Relaxed structures from a DFT study of an O vacancy holding one H in amorphous In-Hf-Zn oxide (In:Hf:Zn = 3:1:2)

They can include metastable forms and reference structures, such as a clean host or a free molecule. Learned potentials proposed many of the starting structures, and made any amorphous part.

A periodic cell (HHf10In30O84Zn20, charge +1), relaxed in r2SCAN:
145
Lattice="12.2939 0 0 0 12.2939 0 0 0 12.2939" pbc="T T T"
In 11.75 1.668 0.063
O 9.95 3.062 0.142
Zn 2.389 8.284 0.155
In 5.127 2.131 0.44
O 4.921 4.291 0.416
O 4.09 9.239 0.41
O 2.005 4.503 0.629
In 7.328 11.095 0.643
O 11.339 6.698 0.665
In 3.704 11.357 0.774
O 3.147 1.277 0.866
O 8.171 5.213 0.857
O 7.309 9.029 1.139
Zn 11.761 10.787 1.058
O 5.644 12.212 1.13
In 8.239 3.208 1.53
In 5.509 7.873 1.46
Zn 2.157 2.754 1.641
O 11.254 0.33 1.721
O 0.146 2.659 1.846
O 3.889 6.463 1.796
O 1.351 7.839 1.822
Zn 9.377 0.297 1.972
In 1.951 5.768 2.329
O 5.695 2.695 2.423
Hf 11.51 7.588 2.492
O 2.814 10.763 2.533
In 5.005 4.704 2.617
O 11.644 9.629 2.618
O 7.999 1.489 2.703
Zn 8.513 5.948 2.688
O 6.578 6.376 2.711
O 9.512 7.618 2.678
O 8.364 11.07 2.657
Zn 6.006 0.858 2.996
O 2.919 3.984 3.024
O 9.543 4.115 3.045
Zn 11.46 4.086 2.954
Zn 8.325 9.134 2.972
In 2.777 8.659 3.157
O 0.029 5.781 3.321
Hf 12.084 1.238 3.403
O 4.828 8.59 3.426
O 1.973 1.295 3.599
O 10.257 0.96 4.229
O 2.37 6.853 4.236
O 0.344 11.768 4.194
Hf 2.424 11.766 4.229
O 4.985 11.981 4.337
In 8.788 2.447 4.475
O 12.221 2.986 4.462
Zn 8.857 11.738 4.515
O 11.812 7.94 4.649
O 7.129 9.186 4.581
Zn 5.369 10.054 4.622
O 7.517 4.036 4.749
O 4.991 5.233 4.672
In 6.278 7.103 4.664
O 1.722 9.713 4.68
Hf 11.791 9.968 4.672
In 2.53 3 4.77
O 9.855 10.211 5.17
Hf 0.697 6.483 5.423
O 8.288 6.98 5.437
O 4.373 2.276 5.476
Zn 3.629 6.284 5.627
O 7.834 0.622 5.709
In 5.829 3.749 5.916
O 2.178 4.886 5.978
In 5.609 0.593 6.16
In 8.782 5.144 6.168
In 8.473 8.983 6.229
O 4.116 9.714 6.237
O 2.34 11.725 6.239
O 9.552 3.12 6.386
O 11.74 5.284 6.427
In 11.673 2.933 6.456
O 5.17 7.157 6.478
O 1.587 2.344 6.559
Hf 2.163 9.664 6.739
O 12.282 10.112 6.747
O 1.607 7.646 6.833
O 6.343 2.191 7.302
O 6.95 4.944 7.32
O 6.986 10.111 7.361
O 11.05 1.127 7.477
In 8.904 1.26 7.532
H 4.044 4.922 7.544
In 2.648 0.895 7.661
Hf 2.191 3.974 7.797
In 5.279 8.866 7.755
Zn 11.845 11.741 7.761
O 4.58 0.259 8.04
O 9.474 8.602 8.002
O 9.543 5.524 8.12
Zn 11.327 9.024 8.168
O 0.158 3.469 8.369
In 5.365 5.887 8.399
O 3.531 2.715 8.526
In 11.598 5.5 8.565
Zn 7.998 4.217 8.815
O 2.103 9.737 8.765
O 9.008 11.819 8.8
O 1.136 0.275 8.968
O 4.058 7.523 9.05
O 6.635 7.505 9.021
O 1.647 5.398 9.083
Hf 5.56 2.174 9.191
O 8.123 2.362 9.165
In 8.627 7.09 9.207
O 12.102 7.542 9.222
Hf 7.286 10.902 9.234
In 1.996 7.554 9.296
Zn 12.12 1.807 9.354
O 11.594 10.574 9.427
O 5.77 4.155 9.711
O 5.39 9.963 9.674
O 6.468 0.31 9.819
Zn 4.559 11.729 9.884
Hf 1.197 10.904 10.323
O 8.287 5.216 10.438
O 10.713 1.123 10.549
O 11.482 5.096 10.623
Zn 5.235 8.246 10.579
In 10.09 11.33 10.715
O 4.425 1.651 10.795
O 0.975 2.498 11.027
O 9.565 7.43 11.034
O 8.023 10.183 10.952
O 3.012 11.623 11.05
In 8.762 1.881 11.052
In 1.135 4.717 11.115
Zn 2.553 1.414 11.244
O 2.309 6.678 11.288
In 11.577 8.029 11.297
O 1.067 9.115 11.285
In 6.591 4.947 11.599
O 5.576 6.858 11.825
In 9.885 5.323 11.907
O 0.315 11.843 11.895
O 7.1 2.715 12.056
O 10.52 9.763 12.147
Zn 3.756 5.756 12.197
Zn 8.748 8.714 12.166
O 8.842 0.12 12.282

A periodic cell (HHf10In30O84Zn20, charge +1), relaxed in HSE06:
145
Lattice="12.2939 0 0 0 12.2939 0 0 0 12.2939" pbc="T T T"
In 11.763 1.662 0.066
O 9.981 3.072 0.112
Zn 2.384 8.285 0.155
O 4.95 4.295 0.422
In 5.138 2.137 0.458
O 4.063 9.25 0.476
O 2.009 4.526 0.629
O 11.331 6.735 0.644
In 7.321 11.103 0.65
O 8.207 5.224 0.839
In 3.698 11.366 0.787
O 3.143 1.273 0.879
O 7.303 9.042 1.132
Zn 11.749 10.799 1.051
O 5.638 12.202 1.124
In 8.33 3.228 1.5
In 5.5 7.882 1.464
Zn 2.16 2.766 1.645
O 11.237 0.341 1.708
O 0.146 2.653 1.849
O 3.904 6.449 1.802
O 1.368 7.84 1.838
Zn 9.355 0.315 1.983
In 1.968 5.783 2.335
O 5.572 2.659 2.453
Hf 11.52 7.592 2.485
In 5.004 4.693 2.613
O 11.65 9.627 2.616
O 2.824 10.785 2.555
O 7.986 1.55 2.686
Zn 8.517 5.969 2.668
O 6.579 6.38 2.703
O 9.525 7.631 2.681
O 8.334 11.094 2.663
Zn 5.995 0.852 2.996
O 2.9 3.999 3.034
O 9.549 4.126 3.04
Zn 11.469 4.096 2.965
Zn 8.32 9.148 2.965
In 2.781 8.68 3.159
O 0.044 5.788 3.31
Hf 12.072 1.244 3.398
O 4.822 8.589 3.428
O 1.948 1.306 3.634
O 10.226 0.945 4.187
O 2.38 6.871 4.237
O 0.325 11.766 4.186
Hf 2.386 11.766 4.241
O 5.026 11.981 4.375
In 8.796 2.453 4.467
O 12.155 2.968 4.471
Zn 8.85 11.736 4.535
O 11.82 7.935 4.642
O 7.132 9.161 4.585
Zn 5.371 10.045 4.631
O 5.015 5.219 4.658
In 6.297 7.091 4.653
O 1.716 9.717 4.686
Hf 11.788 9.958 4.671
In 2.567 3.001 4.77
O 7.528 4.022 4.768
O 9.849 10.194 5.16
Hf 0.715 6.486 5.42
O 8.288 6.957 5.446
O 4.383 2.292 5.494
Zn 3.652 6.275 5.599
O 7.842 0.632 5.738
In 5.842 3.749 5.917
O 2.198 4.889 5.97
In 5.608 0.62 6.172
In 8.77 5.129 6.185
In 8.484 8.956 6.218
O 2.325 11.717 6.247
O 4.106 9.7 6.257
O 9.564 3.122 6.37
O 1.587 2.357 6.54
In 11.668 2.937 6.466
O 11.789 5.287 6.455
O 5.193 7.144 6.459
Hf 2.154 9.659 6.75
O 12.274 10.11 6.747
O 1.605 7.648 6.834
O 6.33 2.204 7.32
O 6.954 4.935 7.324
O 7.005 10.067 7.366
O 11.049 1.125 7.47
In 8.92 1.258 7.534
H 4.067 4.881 7.528
In 2.609 0.9 7.649
In 5.291 8.839 7.732
Hf 2.171 3.981 7.787
Zn 11.842 11.737 7.777
O 4.534 0.277 8.024
O 9.491 8.561 7.974
O 9.553 5.511 8.12
Zn 11.334 9.015 8.176
O 0.157 3.462 8.368
In 5.367 5.867 8.38
O 3.484 2.709 8.541
In 11.6 5.502 8.572
Zn 7.971 4.196 8.834
O 2.092 9.717 8.779
O 8.998 11.814 8.804
O 1.131 0.27 8.97
O 4.065 7.494 9.017
O 6.641 7.471 9.011
O 1.648 5.388 9.093
Hf 5.481 2.171 9.183
O 8.201 2.353 9.166
In 8.632 7.075 9.184
O 12.117 7.537 9.237
Hf 7.27 10.906 9.221
In 2.008 7.538 9.291
Zn 12.121 1.808 9.373
O 11.588 10.573 9.442
O 5.394 9.932 9.643
O 5.78 4.146 9.705
O 6.416 0.305 9.768
Zn 4.534 11.681 9.84
Hf 1.19 10.904 10.34
O 8.281 5.228 10.435
Zn 5.284 8.19 10.524
O 10.719 1.104 10.569
O 11.494 5.098 10.622
In 10.063 11.337 10.703
O 4.423 1.697 10.832
O 7.994 10.205 10.95
O 0.974 2.507 11.043
O 9.564 7.449 11.002
O 3.024 11.618 11.048
In 8.772 1.885 11.059
In 1.137 4.723 11.122
Zn 2.554 1.406 11.269
O 2.326 6.686 11.276
In 11.566 8.059 11.287
O 1.047 9.134 11.318
In 6.603 4.943 11.606
O 5.59 6.86 11.836
In 9.891 5.356 11.875
O 0.356 11.862 11.913
O 7.127 2.726 12.087
Zn 8.734 8.731 12.137
O 10.507 9.788 12.127
Zn 3.768 5.759 12.207
O 8.82 0.125 12.277

A periodic cell (Hf10In30O85Zn20), relaxed in r2SCAN:
145
Lattice="12.2939 0 0 0 12.2939 0 0 0 12.2939" pbc="T T T"
In 11.711 1.646 0.044
O 9.91 3.042 0.136
Zn 2.352 8.256 0.152
In 5.094 2.108 0.439
O 4.869 4.271 0.396
O 4.061 9.223 0.363
O 1.955 4.505 0.614
O 11.303 6.673 0.646
In 7.295 11.098 0.64
O 8.135 5.191 0.844
In 3.662 11.337 0.768
O 3.101 1.262 0.859
Zn 11.722 10.766 1.036
O 7.271 9.029 1.112
O 5.599 12.198 1.134
In 5.474 7.867 1.435
In 8.188 3.188 1.521
Zn 2.107 2.748 1.607
O 11.214 0.308 1.702
O 0.101 2.636 1.831
O 3.85 6.458 1.772
O 1.325 7.811 1.825
Zn 9.339 0.297 1.98
In 1.931 5.742 2.348
O 5.693 2.7 2.392
Hf 11.48 7.571 2.469
O 2.781 10.731 2.53
In 4.979 4.699 2.597
O 9.479 7.612 2.639
O 11.606 9.613 2.593
O 8.33 11.059 2.645
O 7.949 1.475 2.708
Zn 8.482 5.94 2.675
O 6.558 6.389 2.668
Zn 11.407 4.061 2.942
Zn 8.29 9.121 2.95
Zn 5.95 0.866 3.01
O 2.901 3.947 2.989
O 9.485 4.104 3.043
In 2.751 8.614 3.176
O 12.283 5.754 3.298
Hf 12.033 1.209 3.389
O 4.805 8.602 3.391
O 1.922 1.259 3.592
O 10.192 0.95 4.195
O 0.291 11.738 4.176
Hf 2.371 11.731 4.226
O 2.36 6.82 4.261
O 4.952 11.976 4.337
O 12.167 2.95 4.436
In 8.711 2.451 4.486
Zn 8.804 11.732 4.511
O 4.959 5.285 4.603
In 6.247 7.098 4.634
O 11.767 7.919 4.604
O 7.099 9.189 4.558
Zn 5.336 10.052 4.612
In 2.499 2.967 4.744
O 1.669 9.68 4.666
Hf 11.741 9.937 4.653
O 7.452 4.039 4.809
O 9.811 10.204 5.154
O 4.381 2.284 5.384
Hf 0.634 6.424 5.401
O 8.28 6.969 5.386
O 7.794 0.628 5.72
Zn 3.602 6.198 5.715
O 1.886 4.783 5.851
In 5.714 3.851 5.991
In 5.574 0.648 6.148
In 8.801 5.149 6.164
In 8.431 8.96 6.208
O 4.056 9.705 6.212
O 2.253 11.677 6.232
In 11.67 2.938 6.431
O 9.543 3.099 6.366
O 11.547 5.326 6.369
O 5.215 7.213 6.464
O 1.607 2.303 6.559
Hf 2.11 9.614 6.723
O 12.233 10.062 6.731
O 1.567 7.588 6.829
O 4.049 4.832 7.249
O 6.258 2.243 7.331
O 6.961 10.122 7.338
O 11.059 1.09 7.427
O 6.987 5 7.356
In 8.93 1.24 7.513
In 2.578 0.829 7.67
Hf 2.267 3.977 7.736
In 5.247 8.895 7.737
Zn 11.808 11.694 7.758
O 4.527 0.224 8.002
O 9.44 8.576 7.974
O 9.523 5.524 8.144
Zn 11.291 8.979 8.155
O 0.098 3.466 8.326
In 5.398 5.931 8.404
In 11.574 5.466 8.538
O 3.399 2.597 8.654
Zn 8.015 4.198 8.795
O 2.048 9.698 8.753
O 9.005 11.785 8.771
O 1.07 0.235 8.978
O 1.624 5.354 9.049
O 4.038 7.526 9.03
O 8.245 2.373 9.124
O 6.617 7.571 9.063
Hf 5.422 2.203 9.17
In 8.591 7.08 9.196
In 1.973 7.502 9.248
O 12.078 7.51 9.216
Hf 7.25 10.927 9.203
Zn 12.081 1.809 9.321
O 11.554 10.524 9.422
O 6.465 0.36 9.737
O 5.685 4.15 9.715
O 5.352 9.995 9.662
Zn 4.539 11.764 9.892
Hf 1.156 10.866 10.322
O 8.232 5.207 10.432
O 10.686 1.101 10.531
O 11.449 5.075 10.61
Zn 5.192 8.27 10.575
In 10.054 11.316 10.698
O 4.418 1.535 10.825
O 7.978 10.206 10.934
In 8.725 1.867 11.033
O 0.941 2.476 11.015
O 9.527 7.417 11.023
O 2.963 11.589 11.043
In 1.104 4.689 11.082
Zn 2.515 1.383 11.226
O 2.268 6.666 11.255
In 11.54 8.003 11.281
O 1.011 9.108 11.325
In 6.545 4.931 11.59
O 5.527 6.846 11.803
In 9.845 5.3 11.888
O 0.274 11.829 11.883
O 7.062 2.7 12.036
Zn 8.703 8.717 12.133
O 10.474 9.749 12.128
Zn 3.71 5.745 12.18
O 8.808 0.12 12.28

A periodic cell (HHf10In30O84Zn20, charge -1), relaxed in r2SCAN:
145
Lattice="12.2939 0 0 0 12.2939 0 0 0 12.2939" pbc="T T T"
In 11.67 1.626 0.058
O 9.902 2.94 0.073
O 4.78 4.353 0.133
O 7.967 5.156 0.197
Zn 2.313 8.386 0.268
In 6.998 11.251 0.32
In 5.099 2.228 0.361
O 1.898 4.586 0.727
O 11.465 6.721 0.743
O 3.944 9.397 0.676
O 3.116 1.396 0.877
O 7.207 9.227 0.925
Zn 11.751 10.756 0.993
In 3.599 11.51 0.98
O 5.568 0.113 1.311
In 8.092 3.389 1.373
In 5.434 8.03 1.455
O 11.214 0.291 1.739
Zn 2.083 2.797 1.748
Zn 9.303 0.159 1.93
O 0.092 2.654 1.88
O 3.835 6.503 1.853
O 1.334 7.844 1.965
O 6.037 3.077 2.128
O 9.683 4.76 2.174
In 5.012 4.837 2.441
In 1.938 5.766 2.506
Hf 11.498 7.663 2.541
O 9.47 7.85 2.541
O 8.3 1.706 2.594
O 6.638 6.474 2.573
O 11.65 9.696 2.632
O 2.602 10.838 2.643
Zn 11.385 4.138 2.831
O 8.092 11.199 2.774
Zn 6.361 1.173 2.865
Zn 8.218 9.29 2.853
Zn 8.574 6.134 3.027
O 3.024 3.96 3.061
In 2.729 8.714 3.278
Hf 11.998 1.19 3.418
O 12.28 5.774 3.428
O 4.797 8.581 3.455
O 1.884 1.33 3.692
O 10.222 0.59 4.221
O 11.375 2.91 4.408
O 2.327 6.88 4.385
O 0.276 11.828 4.383
Hf 2.398 11.783 4.406
O 5.761 1.775 4.54
O 8.095 4.089 4.532
In 9.019 2.246 4.576
O 5.133 5.149 4.566
In 6.243 7.095 4.565
O 11.731 7.973 4.642
O 7.09 9.123 4.636
Zn 8.734 11.599 4.609
Zn 5.303 10.023 4.698
Hf 11.725 10.035 4.688
O 4.449 11.731 4.733
In 3.231 2.706 4.808
O 1.609 9.719 4.76
O 8.399 6.77 5.094
O 9.78 10.095 5.203
In 6.234 3.587 5.502
Hf 0.529 6.471 5.5
Zn 3.627 6.007 5.571
O 8.013 0.657 5.825
O 1.878 4.987 6.061
In 8.609 8.647 6.119
In 5.791 0.385 6.176
O 3.863 9.434 6.168
In 9.064 5.16 6.262
O 5.201 7.067 6.376
In 11.633 2.854 6.494
O 11.329 5.37 6.466
O 2.134 11.636 6.471
O 1.425 2.295 6.634
O 9.501 3.031 6.64
Hf 2.009 9.598 6.824
O 12.181 10.078 6.766
O 7.031 4.852 7.042
O 1.284 7.636 6.983
O 5.946 2.255 7.172
O 6.396 10.939 7.152
H 3.95 4.916 7.382
In 8.99 1.13 7.639
O 11.106 1.052 7.568
O 9.909 7.937 7.623
In 5.208 8.859 7.551
In 2.605 0.874 7.738
Hf 2.047 3.968 7.751
Zn 11.956 11.692 7.806
O 7.339 8.678 7.853
In 5.418 5.77 8.126
Zn 11.467 8.866 8.164
O 4.52 0.308 8.351
O 0.004 3.562 8.389
O 9.231 5.369 8.527
O 3.396 2.77 8.585
Zn 7.833 3.99 8.628
In 11.332 5.488 8.722
O 8.872 11.7 8.802
O 4.098 7.351 8.857
O 2.039 9.611 8.892
Hf 7.21 10.576 9.003
O 1.131 0.267 9.1
Hf 5.31 2.202 9.077
O 7.849 2.136 9.15
O 1.712 5.285 9.21
In 8.575 7.437 9.206
In 2.029 7.413 9.266
Zn 12.084 1.807 9.387
O 12.116 7.419 9.383
O 11.61 10.463 9.427
O 5.864 4.11 9.524
O 5.292 9.717 9.501
O 6.69 6.639 9.659
Zn 4.58 11.549 10.044
O 8.4 9.471 10.262
Zn 5.232 8.034 10.377
Hf 1.183 10.867 10.419
O 10.632 1.013 10.486
In 9.999 11.146 10.601
O 6.501 11.712 10.602
O 4.436 1.571 10.782
O 11.409 4.967 10.761
In 8.701 1.714 11.044
O 0.939 2.473 11.049
O 9.533 7.153 11.113
Zn 2.523 1.361 11.24
In 1.091 4.671 11.165
O 2.99 11.574 11.177
In 6.351 5.228 11.291
O 2.196 6.83 11.327
In 11.536 7.979 11.353
O 0.896 9.257 11.586
O 5.296 7.004 11.921
O 0.291 11.921 11.91
O 7.059 2.495 11.959
Zn 8.701 8.642 12.105
O 10.449 9.695 12.15
Zn 3.566 5.84 12.246
O 8.836 12.154 12.212
In 10.027 5.285 12.284

A periodic cell (HHf10In30O84Zn20, charge -1), relaxed in HSE06:
145
Lattice="12.2939 0 0 0 12.2939 0 0 0 12.2939" pbc="T T T"
O 9.898 2.952 0.049
In 11.646 1.619 0.07
O 4.802 4.378 0.147
O 7.968 5.118 0.157
In 6.953 11.233 0.228
Zn 2.31 8.393 0.25
In 5.081 2.258 0.362
O 1.891 4.616 0.679
O 11.451 6.727 0.715
O 3.94 9.41 0.675
O 3.118 1.402 0.895
O 7.2 9.268 0.948
Zn 11.724 10.771 1.006
In 3.593 11.515 0.988
O 5.565 0.068 1.292
In 8.084 3.39 1.365
In 5.426 8.049 1.456
Zn 2.06 2.826 1.718
O 11.183 0.298 1.761
O 0.079 2.644 1.847
O 3.831 6.518 1.841
Zn 9.274 0.151 1.881
O 1.341 7.857 1.953
O 5.978 3.06 2.153
O 9.674 4.762 2.162
In 4.998 4.854 2.429
O 8.313 1.706 2.516
In 1.925 5.791 2.474
Hf 11.494 7.66 2.524
O 6.63 6.496 2.566
O 9.471 7.851 2.55
O 11.664 9.687 2.63
O 2.654 10.852 2.675
Zn 6.374 1.125 2.78
Zn 11.357 4.133 2.871
Zn 8.227 9.313 2.888
O 8.19 11.216 2.888
O 2.972 4.003 3.027
Zn 8.565 6.134 3.032
In 2.73 8.718 3.268
Hf 12.006 1.234 3.439
O 12.277 5.795 3.392
O 4.793 8.608 3.446
O 1.91 1.334 3.727
O 10.234 0.829 4.326
O 11.762 3 4.423
O 2.316 6.894 4.361
O 0.272 11.835 4.364
Hf 2.418 11.801 4.427
O 8.017 4.104 4.547
O 5.112 5.202 4.528
O 6.413 1.698 4.58
In 8.638 2.135 4.631
In 6.255 7.108 4.561
O 11.763 7.962 4.619
O 7.088 9.116 4.663
Zn 5.287 10.046 4.702
Hf 11.789 10.009 4.68
Zn 8.937 11.612 4.656
O 4.505 11.829 4.741
In 3.128 2.797 4.801
O 1.639 9.731 4.763
O 8.392 6.763 5.118
O 9.858 10.041 5.226
In 6.069 3.587 5.497
Hf 0.524 6.449 5.479
Zn 3.622 6.067 5.551
O 8.136 0.443 6.028
O 1.901 4.971 6.031
In 8.626 8.631 6.123
In 5.916 0.355 6.171
In 9.004 5.095 6.23
O 3.877 9.444 6.159
In 11.621 2.802 6.449
O 5.212 7.069 6.37
O 11.307 5.423 6.462
O 2.161 11.632 6.477
O 1.49 2.282 6.622
O 9.502 2.991 6.584
Hf 2.026 9.582 6.832
O 12.22 10.072 6.772
O 6.966 4.795 7.026
O 1.313 7.619 6.962
O 5.868 2.201 7.153
O 6.31 10.902 7.192
H 3.951 4.892 7.377
In 5.219 8.853 7.538
O 11.162 1.056 7.608
In 9.074 1.133 7.723
Hf 2.022 3.976 7.742
O 9.894 7.977 7.664
In 2.597 0.861 7.758
O 7.343 8.683 7.847
Zn 11.994 11.677 7.821
In 5.404 5.758 8.114
Zn 11.479 8.866 8.166
O 12.282 3.569 8.323
O 4.467 0.306 8.425
O 9.196 5.374 8.481
O 3.366 2.779 8.575
Zn 7.796 3.994 8.627
In 11.287 5.49 8.679
O 4.083 7.337 8.826
O 2.031 9.603 8.897
O 8.859 11.689 8.858
Hf 7.195 10.566 9.005
O 1.137 0.258 9.116
Hf 5.243 2.197 9.076
O 7.898 2.15 9.159
O 1.715 5.268 9.223
In 8.554 7.443 9.206
In 2.021 7.398 9.255
Zn 12.085 1.814 9.399
O 12.114 7.401 9.375
O 11.603 10.466 9.439
O 5.866 4.096 9.536
O 5.285 9.682 9.497
O 6.677 6.62 9.635
Zn 4.524 11.471 10.026
O 8.34 9.459 10.294
Zn 5.21 7.997 10.355
Hf 1.162 10.862 10.439
O 10.617 1.006 10.501
In 9.986 11.142 10.606
O 6.439 11.716 10.567
O 11.385 4.972 10.72
O 4.39 1.651 10.804
O 0.907 2.476 11.049
In 8.694 1.72 11.059
In 1.054 4.667 11.143
O 9.518 7.155 11.104
O 2.972 11.574 11.202
Zn 2.5 1.36 11.265
In 6.344 5.245 11.283
O 2.228 6.855 11.299
In 11.516 7.979 11.332
O 0.87 9.248 11.582
O 5.323 7.019 11.928
O 0.286 11.928 11.924
O 7.052 2.441 12.003
Zn 8.694 8.647 12.118
O 10.442 9.697 12.136
Zn 3.564 5.849 12.242
O 8.792 12.131 12.187
In 10.023 5.279 12.268

A periodic cell (HHf10In30O84Zn20, charge +1), relaxed in r2SCAN:
145
Lattice="12.2939 0 0 0 12.2939 0 0 0 12.2939" pbc="T T T"
O 7.126 2.393 0.015
In 11.692 1.629 0.14
O 10.062 3.075 0.088
O 7.979 5.101 0.15
Zn 2.188 8.3 0.235
O 3.985 9.28 0.214
O 4.92 4.323 0.302
In 5.19 2.124 0.722
O 1.946 4.554 0.726
O 11.37 6.886 0.656
In 3.52 11.415 0.711
O 7.174 9.345 0.957
O 3.146 1.31 1.052
Zn 11.583 10.778 1.054
O 5.524 12.094 1.122
In 5.521 8.012 1.401
In 8.107 3.501 1.571
Zn 2.109 2.791 1.748
Zn 9.093 0.215 1.787
O 11.08 0.274 1.775
O 3.852 6.587 1.79
O 0.144 2.609 1.916
O 1.353 7.863 1.95
O 9.804 4.934 2.15
In 5.057 4.927 2.394
In 1.961 5.791 2.45
O 6.682 6.504 2.538
Hf 11.456 7.626 2.535
O 2.83 10.729 2.509
O 8.87 1.918 2.569
O 6.061 3.079 2.596
O 11.619 9.639 2.615
O 9.465 7.915 2.666
Zn 11.429 4.14 2.817
Zn 8.19 9.364 2.831
O 7.974 11.336 2.949
Zn 6.101 11.8 2.951
O 3.021 4 3.078
Zn 8.608 6.176 3.087
In 2.825 8.662 3.253
Hf 11.99 1.143 3.413
O 0.056 5.798 3.417
O 4.892 8.662 3.418
O 1.944 1.384 3.805
O 0.462 11.706 4.031
Hf 2.51 11.783 4.207
O 8.159 4.162 4.271
O 11.527 2.938 4.393
O 2.441 6.856 4.376
O 4.815 11.801 4.391
O 10.437 0.551 4.536
In 9.239 2.324 4.52
O 5.142 5.217 4.498
In 6.25 7.146 4.528
O 7.161 9.12 4.612
Hf 11.779 10.04 4.647
O 11.843 7.993 4.683
O 1.752 9.725 4.718
Zn 8.816 11.737 4.727
In 2.854 2.994 4.863
In 6.279 3.488 4.899
Zn 5.412 9.978 5.049
O 8.346 6.766 5.155
O 9.831 10.153 5.163
O 7.799 0.961 5.521
Hf 0.695 6.533 5.498
O 4.725 2.26 5.577
Zn 3.77 6.122 5.636
O 2.283 4.888 6.073
In 8.624 8.718 6.093
In 5.732 0.479 6.22
In 8.816 5.066 6.209
O 2.435 11.714 6.233
O 4.002 9.325 6.311
O 1.585 2.426 6.493
In 11.708 2.954 6.494
O 9.593 3.117 6.457
O 11.764 5.282 6.507
O 5.376 6.926 6.463
O 12.278 10.213 6.722
Hf 2.114 9.68 6.762
O 6.283 10.847 6.828
O 6.951 4.194 6.874
O 1.42 7.72 6.986
O 11.041 1.17 7.541
O 9.901 8.004 7.534
In 8.87 1.343 7.615
In 2.422 0.894 7.688
In 5.341 8.58 7.715
Zn 11.679 11.733 7.785
Hf 2.153 4.014 7.911
O 6.766 0.992 8.028
In 5.315 5.033 7.962
O 7.416 8.855 7.962
Zn 11.417 8.965 8.034
O 4.287 0.192 8.245
O 9.324 5.433 8.266
O 0.153 3.478 8.444
O 3.389 2.646 8.621
In 11.413 5.484 8.637
O 8.939 11.676 8.567
Hf 7.036 11.057 8.748
Zn 7.876 4.108 8.78
O 2.21 9.895 8.834
O 0.963 0.26 9.006
In 8.492 7.32 9.008
H 4.059 6.621 9.147
O 3.915 7.589 9.145
O 1.633 5.437 9.178
O 8.919 2.615 9.275
O 6.816 6.05 9.307
O 11.989 7.509 9.261
Hf 5.282 1.688 9.403
Zn 11.916 1.821 9.404
In 1.791 7.63 9.426
O 11.497 10.474 9.401
O 5.34 9.799 9.487
Zn 3.867 11.015 9.451
O 6.108 3.544 9.618
O 6.256 12.273 10.281
Hf 0.989 10.985 10.414
O 7.936 10.093 10.53
In 9.832 11.226 10.533
O 10.718 0.9 10.653
O 11.422 5.189 10.717
Zn 4.838 8.483 10.818
O 9.338 7.346 10.936
O 2.886 11.686 11.009
O 4.375 1.822 11.106
O 0.914 2.504 11.11
In 8.791 1.908 11.172
In 1.067 4.712 11.182
In 6.37 5.086 11.191
In 11.366 8.066 11.223
O 0.989 9.073 11.173
Zn 2.525 1.496 11.374
O 2.249 6.712 11.35
O 5.446 6.97 11.792
Zn 8.547 8.767 11.99
In 6.878 11.246 12.038
O 10.383 9.772 12.065
O 0.416 11.813 12.107
Zn 3.676 5.786 12.217
O 8.701 12.251 12.181
In 10.027 5.299 12.264
